In the lab, BeO (P63mc) shows a shear modulus of 159.2 GPa and a Young's modulus of 345 GPa. We ran r²SCAN+rVV10 on bromellite (BeO) and found that its rigidity modulus is 167 GPa and its Young's modulus of elasticity is 403 GPa.